1. Bi2 O7 Sr2 (No. 74), +1% biaxial strain parallel to (010), zero out-of-plane strain: HSE06 calculated band gap 1.72 eV